Calculated properties

crystal & symmetry & theory & average net Bader charge per Sc atom [e] & average net Bader charge per Hf atom [e] & average net Bader charge per Zr atom [e] \\
\hline
Sc$_2$HfZr$_6$ & C2/m & r2SCAN meta-GGA & 1.13 & -0.68 & -0.25 \\